Compound, Symmetry, Case, Functional, Remark, Net magnetic moment [μB per atom]
orthorhombic Zr3TiVN5, Imm2, -, HSE06, not the ground state, 0.21
BaRhPdSb2, -, "(100) film, about 9 Å thick (on the ordered crystal's own axes), with Co for the outermost Rh", r2SCAN, -, 0.15